When an isolated slab with 8 metal-atom layers built from bulk Fm-3m HfO2 in the (110) orientation (with 3 H2O taken up on each face per 36 Å² cell) is calculated with one-shot HSE06 on r2SCAN+rVV10 orbitals and geometries (remark: not checked against measurements; the film left that phase as it relaxed, and what it became depends on the search; some molecules are loosely bound and turn easily; sensitive to the arrangement of H; the k-mesh can miss a band edge), the ionization potential (IP) at the face with the higher vacuum level is 8.00 eV, the E_vac − E_VBM at the surface with the lower E_vac is 6.58 eV, the electron affinity (EA) at the higher-vacuum-level face is 2.11 eV, the electron affinity (E_vac − EC), lower-E_vac surface is 0.68 eV and the theoretical band gap Eg (counting any surface states) is 5.9 eV. We ran one-shot HSE06 on r2SCAN+rVV10 orbitals and geometries on a free-standing (100) film of 6 cation layers cut from non-polar orthorhombic (Pbcn) ZrO2 (indexed on a 5.0 × 5.6 × 5.2 Å cell, with 1 H2O taken up on each face per 29 Å² cell) (remark: this method missed its lab check; the Pbcn crystal isn't quite a minimum; sensitive to the arrangement of H; the k-mesh can miss a band edge) and found that its bulk-referenced ionization potential (average of the two surfaces) is 8.00 eV.